First-principles data

formula	symmetry	theory	shear elastic modulus [GPa]	Young's modulus [GPa]	measured
AlHf2N MAX phase	P6_3/mmc	r²SCAN	120	290	-
BiMgTaO6	P-421m	r²SCAN	82	210	-
AlHf3NiPt2SbSn	Imm2	r²SCAN	74	190	-
GePaSn	Cmcm	PBEsol	38	101	-
F4SnSr	P4/nmm	r2SCAN+rVV10	18	46	-
OZr3	C2/m	r²SCAN	37	102	-
In2IrLi	Fm-3m	r2SCAN+rVV10	45	120	-
BaCa7Mn15BeP16	Cm	r²SCAN	45	110	-
Ba5Hf4N10Ta	P4/n	r2SCAN+rVV10	44	117	-
Al3CoNb2	P4/mmm	r²SCAN	94	235	-
Sr3GaSb3	P21/c	r2SCAN+rVV10	24	60	shear modulus 22.3 GPa (speed of sound)
Bi6PdSe5Y12	C2/m	r²SCAN	37	93	-
AsNiSc2	Pmc2_1	r²SCAN	61	154	-
AlInO4Zn	Cmcm	r²SCAN	70	185	-
BaTa26W20As4	P4/mmm	r2SCAN+rVV10	71	189	-
LaNiSnSr	Pnma	r²SCAN	20	50	-
Ge3SiV4Zr4	Pm	r²SCAN	93	228	-
B4C4Nd4Se2Te	Cmce	r2SCAN+rVV10	69	172	-
Cl4MgRb2	I4/mmm	r2SCAN+rVV10	12	30	-
WReON3H2	Pm	r2SCAN+rVV10	55	147	-
Cu2Ga2Se3Te	C2	r²SCAN	31	80	-
BiBrCdO2	Amm2	r2SCAN+D4	22	57	-
Hf2NSc	C222_1	r²SCAN	78	194	-
Ge3HfZr4	I4/mcm	r²SCAN	59	153	-